We ran ωB97X-D3(BJ) on gaseous RhH2F (name: fluorodihydridorhodium) (remark: a species has a lower, rearranged form) and found that its zero-point energy is 0.452 eV.